First-principles data

According to LAK, LaYAl2O6 (space group Imm2, #44) (remark: doubtful) has a hole conductivity effective mass (directional harmonic mean) of 1.690 mₑ.

According to MS1, AgCuAl2S4 (space group I-42m, #121) (+1.5% biaxial strain parallel to (001)) has a hole conductivity effective mass (directional harmonic mean) of 0.791 mₑ.

At the TASK level, NaAlSSe (space group R3m, #160) (remark: doubtful) shows a hole conductivity effective mass (directional harmonic mean) of 0.559 mₑ.

At the mBJ level, Ca2GaNbO6 (space group I4/m, #87) (remark: doubtful) shows a hole conductivity effective mass (directional harmonic mean) of 2.314 mₑ.